Computed values

| Compound | Space group | Case | Theory | Remark | Average electron effective mass [m_e] |
|---|---|---|---|---|---|
| Na3InCl6 | R3, rhombohedral | - | HSE06 | - | 0.62 |
| C4H16Cl6N2Pt | Immm, orthorhombic | -2.4% uniaxial strain along [100], other dimensions held | mBEEF | doubtful | 1.57 |
| BaLaAlO4 | I4mm, tetragonal | - | optB88-vdW | - | 0.68 |
| LaYAl2O6 | Imm2, orthorhombic | at 9 GPa | PBEsol | - | 0.73 |
| Cu2SiSeS2 | Cc, monoclinic | - | LDA | - | 0.19 |
| Ca2HfSe4 | P2_1/m, monoclinic | - | PBEsol | - | 0.53 |
| ordered In0.75Ga0.25VO4 | C2, monoclinic | - | PBEsol | doubtful | 2.24 |
| Ag3TlTiS4 | P-43m | - | BLYP | - | 1.32 |
| TiSn3S6Se2 | R-3m, rhombohedral | - | r2SCAN+rVV10 | - | 0.51 |
| SnWO5 | C2, monoclinic | +1% uniaxial strain along [010] | MS2 | - | 1.31 |
| Si2H2Cl4 | P2_1/c, monoclinic | +1.5% uniaxial strain along [001] | rVV10 | doubtful | 1.86 |
| LiLuPtGe | F-43m | - | MS1 | doubtful: the gap is so narrow that the bands may be inverted | 0.17 |
| CaZrSeO6 | P312 | +0.8% biaxial strain in the (11-20) plane | HSE06 | - | 0.57 |
| Zn6MnO8 | Fm-3m, cubic | - | vdW-DF2 | - | 2.57 |
| ordered Al0.5In0.5P0.5Sb0.5 | Pm, monoclinic | - | MS-B86bl | - | 0.14 |
| Cd3Zn5S4Se4 | P3m1 | at 4 GPa | PBEsol | - | 0.12 |
| C14H14Cl2ZnN2O | P-1, triclinic | on the lattice of C14H14Cl2HgN2O | r2SCAN+D3(BJ) | doubtful | 7.77 |
| CBr2Se4 | Pna21 | - | r2SCAN+rVV10 | - | 0.50 |
| Ba2LuBiAu2Te6 | C2/m, monoclinic | - | r2SCAN | - | 0.33 |
| PbMoO4 | I4_1/a, tetragonal | at 16 GPa | SCAN | - | 0.91 |
| C4H9N7 | P21/m | - | EV93 | doubtful | 2.49 |
| C10H2I2O2S2 | C2/c, monoclinic | - | r2SCAN+rVV10 | doubtful | 3.81 |
| YAlCl6 | C2 | - | vdW-DF-C09 | doubtful | 1.67 |
| Zr2Sn3S6Se4 | P3m1 | - | r2SCAN+D3(BJ) | - | 0.58 |